Calculated properties

compound	system	method	remark	result
amorphous InGaZnO4	O atom (bonded to 2 In, 1 Ga and 1 Zn; 3.59 Å from the defect) at an O vacancy holding one H (charge +1; as H on metal; the missing O was bonded to 2 In and 1 Zn; nearest metals In at 2.1 Å, In at 2.1 Å, Zn at 2.3 Å, Ga at 2.9 Å and Zn at 3.1 Å)	r2SCAN meta-GGA	such values missed their lab check; a learned potential made the glass; the structure isn't a minimum in HSE06	¹⁷O C_Q -2.88 MHz; ηQ 0.54
amorphous In-Ga oxide (In:Ga = 3:1)	O atom (bonded to 2 In and 1 Ga at 1.93 to 2.14 Å), defect-free, quenched sample 4	r²SCAN with semicore states	such values missed their lab check; a learned potential made the glass	¹⁷O C_Q 5.80 MHz
amorphous In-Zn mixed oxide with a molar In-to-Zn ratio of 1:3	O atom (bonded to 3 In and 1 Zn; 3.62 Å from the defect) at an O vacancy (charge 0; the missing O was bonded to 1 In and 3 Zn; nearest metals Zn at 1.7 Å, Zn at 1.9 Å, In at 2.2 Å, Zn at 2.4 Å and Zn at 3.1 Å)	HSE06 on r²SCAN geometries	such values missed their lab check; a learned potential made the glass; it may ionize in a larger cell	¹⁷O C_Q 3.52 MHz
amorphous In-Ga-Zn oxide (In:Ga:Zn = 2:1:1)	O atom (bonded to 3 In and 1 Zn at 2.03 to 2.29 Å), defect-free, quenched sample 2	r²SCAN with semicore states	such values missed their lab check; a learned potential made the glass	¹⁷O C_Q 2.04 MHz
amorphous In-Zn oxide (In:Zn = 1:1)	O atom (bonded to 4 In; 3.77 Å from the defect) at an O vacancy (charge +2; the missing O was bonded to 3 In and 1 Zn; nearest metals Zn at 2.1 Å, In at 2.4 Å, In at 2.6 Å, In at 2.7 Å and Zn at 2.8 Å)	LAK on r²SCAN geometries	such values missed their lab check; a learned potential made the glass	¹⁷O C_Q 1.84 MHz
amorphous mixed oxide of indium, gallium and zinc in the atomic proportions 1:3:6	O atom (bonded to 1 Ga and 3 Zn; 1.57 Å from the defect) at an O vacancy (charge +2; the missing O was bonded to 1 Ga and 3 Zn; nearest metals Zn at 2.1 Å, Ga at 2.3 Å, Zn at 2.5 Å, Zn at 2.6 Å and Zn at 3.1 Å)	HSE06 on r²SCAN geometries	such values missed their lab check; a learned potential made the glass; includes a lasting rearrangement of the glass	¹⁷O C_Q 3.01 MHz
Ga2O3 in the amorphous phase	O atom (bonded to 3 Ga; 3.77 Å from the defect) at interstitial H (charge -1; as H on metal; nearest metals Ga at 1.6 Å, Ga at 2.3 Å, Ga at 2.6 Å, Ga at 2.7 Å and Ga at 3.1 Å)	HSE06 on r²SCAN geometries	such values missed their lab check; a learned potential made the glass; usually not the lowest form at this charge; includes a lasting rearrangement of the glass	¹⁷O C_Q 5.84 MHz